Calculated properties

ωB97X-D3(BJ) run on the reactant complex of the gas-phase protolysis IrF6 + PH3 → Ir(PH2)F5 + HF, quartet finished: H-F distance (bond that the reaction forms) = 2.52 Å, H-F Mayer bond order (bond that the reaction forms) = 0.00
DFT (PBEsol) run on Al (Fm-3m), randomly placed Zr atoms on Al sites, 12.0 per 100 lattice sites finished: shortest distance from Zr to the nearest Zr = 2.87 Å, shortest distance from Zr to the nearest Al = 2.78 Å, shortest distance from Al to the nearest Al = 2.68 Å
a mean-field microkinetic model on optB88-vdW//rev-vdW-DF2 (worse than guessing on published processes) run on thermal atomic layer deposition of TiN from Ti(CH3)Cl3 followed by NH3 on the mixed N/Ti-terminated TiN(100) surface, doses: 10 Pa for 2 s then 100 Pa for 10 s, with 5 s purges (remark: this model missed its lab check; the model lacks some of a nitride's states, so a lack of growth may be false; growth from the precursor alone may be false; the model has no sink for the precursor's carbon, so any that stays limits growth) finished: lowest temperature of the ALD window (scanned from 50 to 400 °C) = 350 °C
RPBE//r²SCAN+rVV10 run on hydroxylated wurtzite ZnO(10-10) with 3.0 terminal OH, 3.0 bridging OH and 3.0 H2O per nm², reaction O-H* + ZnEt2 → O-ZnEt* + C2H6 (first ligand exchange), in-plane supercell area 1.34 nm² (remark: not checked against measurements) finished: adsorption energy before reaction (negative if bound) = 0.57 eV, reaction energy (from the separated reactants to the separated products) = -0.84 eV, reaction energy (from the separated reactants to the separated products, at the best site found) = -1.03 eV, reaction energy (from the separated reactants to the adsorbed products, before desorption) = -0.54 eV, desorption energy of the gaseous product = -0.29 eV
DFT (PBEsol) run on OH-terminated α-cristobalite SiO2(101) with 4.9 single Si-OH groups per nm², band of the O-H stretch of OH bonded to Ge (one mode per cell) at the reacting site before the step Ge-O-H* + HfCl4 → Ge-O-HfCl3* + HCl (earlier: GeCl4 binds at O-H and loses Cl as HCl, then H2O replaces the grafted group's Cl with OH, releasing HCl (three times)), 1.6 nm² per periodic cell (remark: such values missed their lab check in r2SCAN+rVV10) finished: harmonic wavenumber = 3699 cm-1
hybrid DFT (HSE06) run on SiO2/Si0.75Ge0.25(001) interface with the Si0.75Ge0.25 strained to Si, Si dangling bond (backed by two Si and one Ge, a model of the Pb1 centre) near the interface, 1.0 Å into the Si0.75Ge0.25 from interface 1, total charge +1, reaction: Si-F → bare Si + F in a nearby bond (remark: one path at one site in one model; the bonds that change differ from those named; the products have a lower arrangement; not checked against measurements) finished: energy of the final state relative to the neutral passivated site alone and a hole at the valence edge of Si0.75Ge0.25 = 2.27 eV
DFT (r2SCAN) run on Cl-for-Ni substitution at the coincidence-site-lattice interface of NiSi2(111) and 3C-SiC(111), both Si-terminated, substituting for Ni 0.6 Å from the interface plane, one solute atom per 1.13 nm², matched at 9:13 surface cells, rotated by 13.9°, SiC strained by 2.9% and 2.9% (remark: not checked against measurements; an idealized interface, with no sites tried inside the SiC; the solute relaxes over 1 Å off that site) finished: segregation energy from a substitutional site in bulk NiSi2 (negative if bound) = -2.71 eV
TASK run on interstitial H near the interface of SiO2 on the polar faces of Al0.25Ga0.75N, 2.6 Å into the Al0.25Ga0.75N from interface 2, the N face, (000-1), of Al0.25Ga0.75N against SiO2, bonded to 1 N at charge +1, bonded to 3 Al at charge -1 (remark: one site in one model; a metastable level in HSE06; the H stays a proton, with its electrons on the stack's own atoms; its depth differs with its charge; the same calculation in HSE06 missed its lab check) finished: transition level above valence band of Al0.25Ga0.75N (0/-1) = 1.84 eV
r²SCAN-D4//ωB97X-D3(BJ) run on the gas-phase oxidative addition Ru(cod)(CO)2 + CH3CH2I → Ru(C2H5)(cod)I(CO)2, cod: 1,5-cyclooctadiene (remark: the same calculation in ωB97M-V missed its lab check on activation energies; backside and radical paths weren't searched) finished: activation enthalpy at 298 K (from separated reactants, singlet path) = 56.4 kJ/mol
transition-state theory on HSE06-D3(BJ)//r²SCAN+rVV10 run on silicon (100)-(2×1) with a single iodine on each dimer atom, etch step (*Si)2(*SiI)SiI + Br(g) → (*Si)2SiIBr + *SiI• (Br• breaking the Si-Si dimer bond), 1.18 nm² slab cell (remark: this method missed its lab check on barriers; includes the strain of a crowded layer; semilocal DFT tends to lower or remove radicals' barriers) finished: log10 of the rate constant of crossing the barrier in s⁻¹ (from the adsorbed state, 25 °C) = -3.2, log10 of the rate constant of crossing the barrier in s⁻¹ (from the adsorbed state, 250 °C) = 3.2, log10 of the rate constant of crossing the barrier in s⁻¹ (from the adsorbed state, 600 °C) = 6.7
DFT (r2SCAN) run on amorphous In-Ga-Zn oxide (In:Ga:Zn = 2:3:1), Ga atom (bonded to 5 O; 2.46 Å from the defect) at interstitial H (charge +1; as a hydroxyl; nearest metals Ga at 2.4 Å, Ga at 2.5 Å, Ga at 3.2 Å, Ga at 3.2 Å and In at 3.5 Å) (remark: not checked against measurements; a learned potential made the glass; includes a lasting rearrangement of the glass; without the cell's charged background, about 0.2 eV higher per unit of positive charge; with the core hole its sign may differ) finished: initial-state Ga 1s binding-energy shift (relative to its element's mean in the defect-free film) = -0.12 eV, initial-state Ga 1s binding-energy shift (relative to the same atom without the defect) = 0.13 eV
r²SCAN ΔSCF on r²SCAN+rVV10 geometries run on fluorinated monoclinic HfO2(001), with 7.6 bridging F per nm², O atom (bonded to O and 2 Hf of the surface) of adsorbed atomic O, coverage 0.95 per nm² (remark: its lab check passed, but had no case like this; one of several forms of this termination; the surface is metastable, as it has a lower form; less sure, as electrons probably drifted into a level that the hole pulls down) finished: core-level O 1s binding energy (from the vacuum level of the adsorbate-free surface, calibrated to one measured line) = 538.25 eV, core-level O 1s binding-energy shift (relative to the substrate's own line) = 1.81 eV, final-state (screening) part of the O 1s shift (relative to the substrate's own line) = 0.40 eV